cleavage of the La(NCO)₂–NCO bond in gas-phase La(NCO)₃ by CCSD(T)//ωB97X-D3(BJ) (remark: not checked against measurements) => bond dissociation energy at 0 K 5.25 eV
Si₀.₅Ge₀.₅(001)-2×1 (clean), gain peak (mostly the antisymmetric deformation of CH3 bonded to Si) in the infrared difference spectrum (after less before, reacting groups only, field normal to the surface, 20 cm-1 line width) of the step SiH3CH3(g) → SiH2CH3* + H* (at the two atoms of one dimer (bare Si and bare Si)), 2.5 nm² supercell by r2SCAN+rVV10 (remark: the product may have lower forms) => vibrational frequency in the harmonic approximation 1441 1/cm
near-interface Zn_Al in an a-Al₂O₃/a-In₃GaZn₂O₈ stack, 0.3 Å into the amorphous Al2O3 from interface 1, at a site bonded to 4 O, Fermi level at the VBM of amorphous In3GaZn2O8, against hcp Zn and fcc Al by HISS (remark: one site in one model; a hybrid's energy for a metal is a doubtful reference; not checked against measurements) => E^f (q = +1) 5.28 eV, E^f (q = 0) 6.15 eV, E^f (q = -1) 7.59 eV
glassy GeSe₂, one HF molecule, lowest-energy site in one cell, centered 3.02 Å from the nearest atom of the pristine glass, shortest contact H–Se 2.25 Å by rev-vdW-DF2 on r2SCAN+rVV10 geometries (remark: not checked against measurements; a learned potential made the glass) => energy of solution from the gas phase (negative if energetically favourable) -0.40 eV
reaction Ti(N(CH3)2)2Cl2* → Ti(N(CH3)2)2Cl* + Cl* on Si-terminated C54-TiSi2(111) precovered with 8.8 Si per nm², 1.36 nm² surface supercell by RPBE//rev-vdW-DF2 (remark: DFT didn't follow the whole path; it binds differently on the clean surface) => transition-state energy relative to that on the clean surface, both referenced to the gas phase 0.02 eV
β-Si₃N₄(0001) functionalized with 6.0 NH₂ and 6.0 NH per square nanometer, reaction N-H* + SiMe4 → N-SiMe3* + CH4 (first ligand exchange), 1.50 nm² surface cell by transition-state theory on r2SCAN+rVV10 (remark: this method missed its lab check on barriers) => log_10 k(100 °C) for barrier crossing by the adsorbed reactant (k in s⁻¹) -18.0, log_10 k(200 °C) for barrier crossing by the adsorbed reactant (k in s⁻¹) -11.6, log_10 k(300 °C) for barrier crossing by the adsorbed reactant (k in s⁻¹) -7.4, log_10 k(400 °C) for barrier crossing by the adsorbed reactant (k in s⁻¹) -4.5
Cu (Fm3̄m, no. 225), pair of substitutional nickel (replacing copper) and interstitial carbon atoms, separated by 3.13 Å, 3 host atoms adjacent to both, 6 Cu around C, 108-site supercell by PBEsol on rescaled r2SCAN geometries (remark: not checked against measurements; may not be converged with the k-mesh) => Eb (positive if bound) -0.043 eV
neutral complex [ReO₃(H₂PO₄)(H₂O)₂] in water, octahedral, singlet, ligand bound by 1 phosphoryl O, protonated at phosphoryl O ×2; ligand, in any protonation state: phosphate by B3LYP-D4/C-PCM with 12 explicit outer waters => mean coordination bond length ⟨Re–O(phosphoryl)⟩ 2.045 angstrom, average rhenium–oxo bond length 1.722 angstrom, average Re–OH₂ bond length 2.217 angstrom, number of hydrogen bonds accepted from the solute by outer-shell water molecules 4, total number of HBs accepted from the outer solvating waters 5
non-crystalline In–Ga–Zn oxide with [In]:[Ga]:[Zn] = 2:1:2, O atom (bonded to 3 In and 1 Zn at 1.94 to 2.28 Å), quenched structure 6, no defects by r2SCAN with semicore states (remark: such values missed their lab check; a learned potential made the glass) => ¹⁷O QCC (C_Q) -2.25 MHz
a-GaZnO (Ga:Zn = 2:1), O atom (bonded to 3 Ga; 2.49 Å from the defect) at an O vacancy with one H 2.2 Å away (charge -1; as H on metal; the missing O was bonded to 2 Ga and 1 Zn; the metals nearest to the vacant site are Ga at 1.2 Å, Zn at 1.9 Å, Ga at 2.4 Å, Ga at 2.7 Å and Zn at 3.1 Å) by HSE06 on r2SCAN geometries (remark: such values missed their lab check; a learned potential made the glass; metals trap two of the electrons) => ¹⁷O QCC (C_Q) 5.73 MHz
Ir(CH₂CHCH₂)(CO)₂* → Ir(CO)₂* + CH₂CHCH₂* on Ir(100) by optB88-vdW//rev-vdW-DF2 (remark: the same calculation in rev-vdW-DF2 missed its lab check) => ETS − EIS, with the adsorbed reactant as initial state 0.22 eV
Ti₂AlC (P6₃/mmc, no. 194), Y(Ti) defect by RPBE on r2SCAN geometries (remark: not checked against measurements) => defect formation energy of dissolved Y, chemical potentials fixed by bulk Y and bulk Ti 1.77 eV
PtSi (Pnma), free-standing 1.79 nm thick (001) film, 24 atomic layers, both faces Si-terminated and cut 0.66 Å above the next Pt layer, 300 K, current along [100] by r²SCAN (remark: not checked against measurements) => ballistic conductance per unit width at E − EF = -0.2 eV 8.61 G₀/nm, ballistic conductance per unit width at E − EF = -0.1 eV 8.32 G₀/nm, ballistic conductance per unit width at E − EF = +0.1 eV 8.02 G₀/nm, ballistic conductance per unit width at E − EF = +0.2 eV 8.29 G₀/nm
gaseous ZnEt2(NHMe2), name: (dimethylamine)diethylzinc by G0W0@ωB97X-D3(BJ)//ωB97X-D3(BJ) => binding energy of occupied level 1, counted from the highest, with levels of like energy grouped 8.1 eV
initially bare Rh(111), after adsorbing 12.1 F per nm², reaction F(g) → F(surface), 0.75 nm² cell by rev-vdW-DF2//r2SCAN+rVV10 (remark: r2SCAN+rVV10 missed its lab check; a rebuilt layer, which a real surface needn't reach; r2SCAN+rVV10's magnetism here may be an artefact) => mean reaction energy between zero coverage and this coverage -3.49 eV
V₂N (P3̄1m, no. 162), diffusion of interstitial F, F surrounded by 5 V and 3 N at the rate-determining saddle point for three-dimensional diffusion by r²SCAN (remark: rough, from a coarse k-mesh) => trace of the relaxation volume tensor 11.1 Å3